Task: estimate the r2SCAN+rVV10 result for P63/mmc AlTi4N3(0001) on I4/mmm Sr4P2O(001).
Answer: shortest nearest-neighbour distance across the interface 2.53 Å and interface dipole barrier 3.16 eV

Q: What does r2SCAN+rVV10 give for In2S3(001) [I4_1/amd] deposited on CsPbCl3(100) [Pm-3m]?
A: The work of separation (WoS) is 0.49 J m-2, the shortest nearest-neighbour distance across the interface is 2.69 Å and the interface dipole barrier is 0.83 eV.

Q: What does HSE06 with r2SCAN's spin-orbit shift give for a GaSe/PtSeTe van der Waals heterostructure?
A: The calculated bandgap of PtSeTe is 1.131 eV and the calculated bandgap of GaSe is 2.983 eV.

Task: estimate the r2SCAN+rVV10 with HSE06 band edges result for the ScPd3(100) [Pm-3m]/ZnRh2O4(100) [Fd-3m] interface (remark: this method failed a lab check: a barrier's change between two metals on one substrate).
Answer: n-type Schottky barrier 1.47 eV and p-type Schottky barrier 1.47 eV

Q: What does r²SCAN give for Si(111) covered by Cu2As?
A: The interface energy per unit area is 0.27 J m-2.

Q: What does r2SCAN+rVV10 give for Nb4N5(100) [I4/m] deposited on Tc(10-10) [P6_3/mmc]?
A: The work of separation (WoS) is 3.21 J m-2, the shortest nearest-neighbour distance across the interface is 1.98 Å and the contact potential V_c is -0.13 eV.

Q: What does r2SCAN+rVV10 give for FeSn(0001) [P6/mmm] deposited on InSb(111)A [F-43m] (remark: this method failed a lab check: work of separation)?
A: The work of separation (WoS) is 1.73 J m-2.

Q: What does r2SCAN+rVV10 give for ScSe(100) [Fm-3m] deposited on TeO2(100) [P4_12_12] (remark: this method failed a lab check: work of separation)?
A: The work of separation (WoS) is 1.83 J m-2.